Calculated properties

clean Si0.5Ge0.5(100)-p(2×2) with buckled dimers, As atom (in AsH2; bonded to 2 H, and to Si of the surface) of reacted AsH3 (split into AsH2 (on Si) and H (on Si)), θ = 0.82 nm⁻²
functional: r2SCAN ΔSCF on r2SCAN+rVV10 geometries
remark: not checked against measurements; one random arrangement of the alloy; other products may be lower
As 3d5/2 XPS peak shift in binding energy, referenced to As with 3 bonded H neighbours in AsH3 vapour: -2.69 eV
As 3d5/2 initial-state shift vs. As bound to 3 H in AsH3(g): 0.10 eV
electronic relaxation part of the arsenic 3d5/2 XPS shift, referenced to As attached to 3 H in AsH3 vapour: -2.79 eV

clean Cu(111), As atom (bonded to 2 H and C, and to Cu of the surface) of intact adsorbed AsH2(tBu), θ = 1.14 nm⁻²
functional: PBEsol ΔSCF on r2SCAN+rVV10 geometries
remark: not checked against measurements
core-level As 3d5/2 binding-energy shift (relative to As bonded to 2 H and C in gaseous AsH2(tBu), after adding the adsorbate-free surface's work function): -0.65 eV